DFT results

Within HSE06 on r²SCAN geometries, an O atom (bonded to 3 In and 1 Zn; 3.74 Å from the defect) at interstitial H (charge -1; as a hydroxyl; nearest metals Zn at 2.7 Å, In at 2.8 Å, Ga at 2.8 Å, In at 3.0 Å and Zn at 3.1 Å) in amorphous InGaZnO4 with a low mass density of 5.24 g cm⁻³ (remark: such values missed their lab check; a learned potential made the glass; metals trap two of the electrons, and in HSE06 such forms are almost never as stable as charge +1; includes a lasting rearrangement of the glass) is found to have a C_Q(¹⁷O) of 3.23 MHz.